Calculated properties

Crystal	Case	Method	Remark	Lowest formation energy plus long-range migration barrier (charge +2) [eV]
an O vacancy in amorphous InGaZnO4 of low density (5.53 g/cm³)	mean over samples, Fermi level at the conduction band minimum, against ½O2	HSE06 (relaxed in HSE06)	a learned potential made the glass; not checked against measurements	3.99